We ran rev-vdW-DF2 on the reaction Ir(acac)(CO)2* + O* → Ir(CO)2* + CH3C(O)2CHC(CH3)O* on Ir(211) (acac: acetylacetonate) (remark: the saddle is only one stage's, and another may be higher; DFT didn't follow the whole path; the saddle is mainly another motion than the bond's breaking) and found that its transition-state Ir–O bond length for the bond being broken is 2.46 Å, its r(C···O) of the newly forming bond in the transition structure is 1.41 Å, its transition-state imaginary-mode wavenumber with immobile slab atoms, sign dropped is 110 cm-1, its Q_ads^TS (Bader, net) is -1.22 e and its ZPE difference between transition state and initial state is 0.00 eV.